Crystal, Symmetry, Theory, Result
RbAuBr2Cl, No. 12, r2SCAN+rVV10, closest Au–Cl contact distance 2.31 Å; closest Au–Br contact distance 2.49 Å; closest Rb–Cl contact distance 3.32 Å
LuAg2, No. 139, r²SCAN, Ag–Ag nearest-neighbor distance 2.96 Å; closest Lu–Ag contact distance 3.00 Å
Li2BaSb2, No. 139, r2SCAN+rVV10, closest Li–Sb contact distance 2.82 Å; closest Ba–Sb contact distance 3.68 Å
K2AgCuCl4, No. 74, r2SCAN+rVV10, closest Cu–Cl contact distance 2.17 Å; closest Ag–Cl contact distance 2.43 Å; closest K–Cl contact distance 2.94 Å
ZrNiPdAl, No. 164, r²SCAN, closest Ni–Al contact distance 2.50 Å; closest Pd–Al contact distance 2.53 Å; closest Zr–Ni contact distance 2.60 Å
La3Rh4Ga2Si2, No. 71, r²SCAN, closest Rh–Si contact distance 2.40 Å; closest Rh–Ga contact distance 2.54 Å; closest La–Rh contact distance 3.09 Å; closest La–Ga contact distance 3.21 Å
Mg5IrPd4, No. 123, r²SCAN, closest Mg–Ir contact distance 2.68 Å; closest Mg–Pd contact distance 2.71 Å
MgPt3In5, No. 15, r²SCAN, closest Pt–In contact distance 2.74 Å; closest Mg–Pt contact distance 2.76 Å
RbPu2F7, Cmmm, r²SCAN, closest Pu–F contact distance 2.28 Å; closest Rb–F contact distance 3.17 Å
FrLuO2, No. 194, r²SCAN, closest Lu–O contact distance 2.30 Å; closest Fr–O contact distance 3.12 Å
SrInTaO5, C2/c, r²SCAN, closest Ta–O contact distance 1.97 Å; closest In–O contact distance 2.03 Å; closest Sr–O contact distance 2.61 Å
C38H38O4, P-1, r2SCAN+rVV10, closest H–O contact distance 0.98 Å; closest C–H contact distance 1.08 Å; C–C nearest-neighbor distance 1.38 Å; closest C–O contact distance 1.42 Å